Benchmark for KIrO3 (Pn-3)

### Density
| source | value | notes |
|---|---|---|
| DFT-r2SCAN | 6.58 g/cm³ | calculated |
| experiment | 6.5 g/cm³ | KSbO3 type |